Calculated properties

- reaction Ge(GeH₃)(OH)₂-GeH₃ + H2O (Ge-Ge cleavage, aqueous, Ge cluster model), no further explicit waters, etchant at 1 mol/L, direct path with no adduct: PBE0-D3(BJ)/SMD//B3LYP-D4 (remark: this method missed its lab check; ωB97M-V's barriers for Ge and SiGe are far above those from measured etch rates) largest free energy barrier at 25 °C measured from the reactants or any preceding minimum 163.3 kJ mol⁻¹, log10 of the per-bond transition state theory rate in s⁻¹ at 25 °C in pure H2O -15.8
- aqueous-phase attack of the HF₂⁻ ion that cleaves the Si–N bond of Si(NH₂)₃-NH₂ (a cluster representing silicon nitride), no additional explicit waters, 1 M etchant, associative alternative to the lowest path found: DLPNO-CCSD(T)/CBS//B3LYP-D4 plus ωB97M-V/SMD solvation (remark: this method missed its lab check; with so few waters the barrier may be far off; ωB97M-V's Si-N barriers are far below those from measured etch rates) largest free energy barrier at 25 °C measured from the reactants or any preceding minimum 74.1 kJ mol⁻¹
- the aqueous cleavage of the Si-Ge bond of SiH3-GeH3 (a cluster model of SiGe) by HF with H3O⁺, 3 further explicit waters, etchant at 1 mol/L, its parts already together, direct path with no adduct: r2SCAN-D4/SMD//B3LYP-D4 (remark: this method missed its lab check; ωB97M-V's barriers for Ge and SiGe are far above those from measured etch rates) largest free energy barrier at 25 °C measured from the reactants or any preceding minimum 118.2 kJ mol⁻¹, log10 of the Eyring rate constant per bond (s⁻¹) at 25 °C and 1 M preassociated etchant -7.9
- Ge–Ge bond-breaking reaction of NH₄⁺/HF₂⁻ with Ge(GeH₃)₃-GeH₃, a cluster model for germanium, in water, 3 additional explicit water molecules, 1 M preassociated etchant, direct pathway without adduct formation: PBE0-D3(BJ)/SMD//B3LYP-D4 (remark: this method missed its lab check; ωB97M-V's barriers for Ge and SiGe are far above those from measured etch rates) largest free energy barrier at 25 °C measured from the reactants or any preceding minimum 174.4 kJ mol⁻¹, log10 of the Eyring rate constant per bond (s⁻¹) at 25 °C and 1 M preassociated etchant -17.8
- the aqueous cleavage of the Ge-Si bond of GeH2(SiH3)-SiH3 (a cluster model of SiGe) by HF, 4 further explicit waters, etchant at 1 mol/L, direct path with no adduct: r2SCAN-D4/SMD//B3LYP-D4 (remark: this method missed its lab check; ωB97M-V's barriers for Ge and SiGe are far above those from measured etch rates) largest free energy barrier at 25 °C measured from the reactants or any preceding minimum 164.9 kJ mol⁻¹, log10 of the per-bond transition state theory rate in s⁻¹ at 25 °C in 1 M etchant -16.1
- the aqueous cleavage of the Si-O bond of Si(CH3)(OH)2-OSiH3 (a cluster model of a low-k organosilicate) by water, 1 further explicit water, in pure water, an alternative to the lowest path found, associative path: ωB97M-V/C-PCM//B3LYP-D4 (remark: this method missed its lab check) largest free energy barrier at 25 °C measured from the reactants or any preceding minimum 131.7 kJ mol⁻¹
- wet-etch step in which aqueous H₃O⁺ breaks the Si-Cl bond of Si(SiH₃)₃-Cl (a model cluster for silicon previously etched with a halogen) by acid hydrolysis, 6 additional explicit water molecules, 1 M etchant, direct pathway without adduct formation: ωB97M-V/SMD//B3LYP-D4 (remark: this method missed its lab check; probably too high, as the hydronium must stay beside the bond) largest free energy barrier at 25 °C measured from the reactants or any preceding minimum 47.4 kJ mol⁻¹, log10 of the per-bond transition state theory rate in s⁻¹ at 25 °C in 1 M etchant 4.5, log10 of the dilute-limit bimolecular TST rate constant per bond in M⁻¹ s⁻¹ at 25 °C 4.5
- aqueous cleavage of the Ge-Ge bond of GeH-Ge at a corner of a ten-atom cage cut from germanium and capped with H, as on a (111) face (a cluster model of germanium) by water, in neat water with 3 additional explicit waters, direct route without adduct formation: LC-ωPBE-D3(BJ)/SMD//B3LYP-D4 (remark: this method missed its lab check; rough, as its top isn't a saddle; ωB97M-V's barriers for Ge and SiGe are far above those from measured etch rates) largest free energy barrier at 25 °C measured from the reactants or any preceding minimum 185.9 kJ mol⁻¹, log10 of the per-bond transition state theory rate in s⁻¹ at 25 °C in pure H2O -19.8